[r2SCAN on HSE06 geometries] cubic yttria, Cu atom occupying an Y lattice site, charge -1, spin 1/2, on the Y site with 6 O at a mean 2.28 Å, about C1 symmetry, nucleus: Cu with 4 O at 1.96 to 2.13 Å, part of the defect and with the most spin (remark: transition-metal guests' couplings missed their lab check; much of the isotropic part may be the PAW potential's error; the orbital term is left out, and may be large): isotropic hyperfine coupling constant a_iso for ⁶³Cu = -301 MHz
[HSE06] monoclinic hafnia (#14), C atom occupying an O lattice site complexed with an interstitial Cu atom, charge 0, spin 1/2, on the O site with 4 Hf at a mean 2.20 Å, about C1 symmetry, nucleus: Cu with 1 C at 1.87 Å, 2 O at 1.91 to 1.98 Å and 3 Hf at 2.59 to 2.72 Å, part of the defect, 1.87 Å from the atom with the most spin (remark: transition-metal guests' couplings missed their lab check; much of the isotropic part may be the PAW potential's error; the orbital term is left out, and may be large): isotropic hyperfine coupling constant a_iso for ⁶³Cu = -119 MHz